First-principles data

Calculations on BaCa2Mg intermetallic (space group #12) with DFT (r2SCAN) yield a density of states within about 0.4 eV of the Fermi energy of 1.053 states/eV per atom.
With DFT (r2SCAN), we obtain for a neutral Ti-on-Ta antisite (site 1 of 2) in Ti3Ta2Ru4Co intermetallic (space group #99) (calculated in a cell of 40 atoms) a density of states within about 0.4 eV of the Fermi energy of 0.818 states/eV per atom.
Calculations on a neutral Hf monovacancy in hafnium platinum silicide (HfPt2Si2) (space group #139) (calculated in a cell of 25 atoms) with MS1 yield a density of states within about 0.4 eV of the Fermi energy of 0.520 states/eV per atom.
With DFT (r2SCAN), we obtain for a Br dopant on a Te site (next to 3 Ag and 3 Sb) in Ag4GeSb3Te8 (space group #166) (substituted fraction x = 1/16) a density of states within about 0.4 eV of the Fermi energy of 0.244 states/eV per atom.